Simulation summary

We ran DFT-HSE06 on a (101)-oriented surface of PtAl₄Ge (P4/mmm) (t_film = 13.8 Å) (remark: doubtful: it includes the strain energy of another functional's geometry) and found that its surface energy γ is 0.9 J/m2.